Calculated properties

compound	space group	method	result
Na3AuSe2	R-3c	r2SCAN+rVV10	volume 25.2 Å³ per atom
KMnBr$_2$Cl$_2$	R3, No. 146	GGA-PBE	magnetic moment 0.00 μB per atom
Mg$_2$Mn$_3$Pt$_5$	P4/m, No. 83	r2SCAN meta-GGA	formation energy -0.81 eV per atom
NaLi$_2$As	P6$_3$/mmc, No. 194	r2SCAN meta-GGA	density 2.40 g/cm³; energy above competing phases 89 meV/atom; cohesive energy 2.42 eV/atom
Ba$_2$PCl	Pnma, No. 62	HSE06 hybrid DFT	calculated band gap 1.39 eV
ordered In$_{1.5}$Al$_{0.5}$Te$_3$	Pm, No. 6	r2SCAN meta-GGA	volume 43.0 Å³ per atom
Ca4PbO5	C2/m	HSE06 hybrid DFT	calculated band gap 3.55 eV
NaLiGa$_2$S$_4$	I$\bar{4}$, No. 82	r2SCAN+rVV10	magnetic moment 0.00 μB per atom